Calculated properties

Task: estimate the r2SCAN+U result for CrGeNbO6 (P42nm).
Answer: vibrational free energy at 50 K 77 meV atom⁻¹, vibrational free energy at 100 K 76 meV atom⁻¹, vibrational free energy at 200 K 70 meV atom⁻¹, vibrational free energy at 298 K 58 meV atom⁻¹, vibrational free energy at 600 K -14 meV atom⁻¹ and vibrational free energy at 1000 K -164 meV atom⁻¹

Q: What does r2SCAN+rVV10 give for Au1 Cs1 Te1 (#51)?
A: The vibrational free energy at 50 K is 10 meV atom⁻¹, the vibrational free energy at 100 K is -2 meV atom⁻¹, the vibrational free energy at 200 K is -42 meV atom⁻¹, the vibrational free energy at 298 K is -94 meV atom⁻¹, the vibrational free energy at 600 K is -298 meV atom⁻¹ and the vibrational free energy at 1000 K is -629 meV atom⁻¹.